Simulation summary

At the B2GP-PLYP-D3(BJ)//ωB97X-D3(BJ) level, electron-impact ion-pair formation from gas-phase Ni(CO)2(OH2) producing Ni(CO)2⁻ and H2O⁺ (remark: not checked against measurements; the double hybrid and the other functionals disagree; spin-contaminated) shows a reaction threshold energy from thermochemistry at 0 K of 14.56 eV.
According to ωB97M-V//ωB97X-D3(BJ), electron-attachment-induced dissociation of gaseous RuS into S⁻ and a neutral ruthenium atom (remark: not checked against measurements; an atom's spin-orbit lowering may be too small) has a reaction threshold energy from thermochemistry at 0 K of 1.80 eV.
At the r²SCAN-D4//ωB97X-D3(BJ) level, the MoO⁻ + S dissociation channel of electron attachment to an isolated MoOS molecule (remark: not checked against measurements; a ground state's spin is unsure) shows a reaction threshold energy from thermochemistry at 0 K of 4.03 eV.
According to r²SCAN-D4//ωB97X-D3(BJ), the gas-phase dissociative ionization e⁻ + GeH3(OSiMe3) → GeH2(OSiMe3) + H⁺ + 2 e⁻ (remark: not checked against measurements) has a reaction threshold energy from thermochemistry at 0 K of 16.99 eV.
At the B2GP-PLYP-D3(BJ)//ωB97X-D3(BJ) level, dissociative ionization of gaseous PbH2 into PbH + H⁺ + 2 e⁻ by electron impact (remark: not checked against measurements) shows a reaction threshold energy from thermochemistry at 0 K of 15.64 eV.
According to CCSD(T)//ωB97X-D3(BJ), the gas-phase dissociative electron attachment e⁻ + CH2FCHF → CH2F⁻ + CHF (parent molecule: 1,2-difluoroethyl radical) (remark: not checked against measurements) has a reaction threshold energy from thermochemistry at 0 K of 3.50 eV.
According to ωB97M-V//ωB97X-D3(BJ), the gas-phase dissociative electron attachment e⁻ + SH(NEtMe) → S(NEtMe)⁻ + H (remark: not checked against measurements) has a reaction threshold energy from thermochemistry at 0 K of 1.71 eV.
According to B2GP-PLYP-D3(BJ)//ωB97X-D3(BJ), the gas-phase ion-pair formation e⁻ + iPrCpH → C7H9⁺ (SMILES C[CH]C1=CC=CC1) + CH3⁻ + e⁻ (parent molecule: 1-isopropylcyclopentadiene) (remark: not checked against measurements) has a reaction threshold energy from thermochemistry at 0 K of 9.30 eV.
At the r²SCAN-D4//ωB97X-D3(BJ) level, the reaction Ni(PF3)(g) + e⁻ → Ni⁺(g) + PF3⁻(g) + e⁻ (remark: not checked against measurements) shows a reaction threshold energy from thermochemistry at 0 K of 10.09 eV.
At the B2GP-PLYP-D3(BJ)//ωB97X-D3(BJ) level, dissociative ionization of gas-phase ZrH3Cl by electron impact to give ZrH3⁺ + Cl + 2e⁻ (remark: not checked against measurements) shows a reaction threshold energy from thermochemistry at 0 K of 12.75 eV.
At the CCSD(T)//ωB97X-D3(BJ) level, the gas-phase ion-pair formation e⁻ + ReH4 → ReH3⁺ + H⁻ + e⁻ (remark: not checked against measurements) shows a reaction threshold energy from thermochemistry at 0 K of 9.73 eV.
At the PBE0-D3(BJ)//ωB97X-D3(BJ) level, the gas-phase ion-pair formation e⁻ + SnMe2Et → SnMe2⁻ + C2H5⁺ + e⁻ (remark: not checked against measurements) shows a reaction threshold energy from thermochemistry at 0 K of 8.87 eV.
At the B2GP-PLYP-D3(BJ)//ωB97X-D3(BJ) level, the gas-phase dissociative ionization e⁻ + BMe2F → BMeF⁺ + CH3 + 2 e⁻ (remark: not checked against measurements) shows a reaction threshold energy from thermochemistry at 0 K of 11.33 eV.
According to ωB97M-V//ωB97X-D3(BJ), dissociative ionization of gaseous WF3Cl3 into WF2Cl3 + F⁺ + 2 e⁻ by electron impact (remark: not checked against measurements) has a reaction threshold energy from thermochemistry at 0 K of 21.36 eV.
According to PBE0-D3(BJ)//ωB97X-D3(BJ), the gas-phase dissociative ionization e⁻ + Ir(NMe2) → Ir⁺ + NMe2 + 2 e⁻ (remark: not checked against measurements; a ground state's spin is unsure) has a reaction threshold energy from thermochemistry at 0 K of 11.58 eV.
According to B2GP-PLYP-D3(BJ)//ωB97X-D3(BJ), the gas-phase dissociative electron attachment e⁻ + SiH3Br → SiH2Br⁻ + H (remark: not checked against measurements) has a reaction threshold energy from thermochemistry at 0 K of 1.88 eV.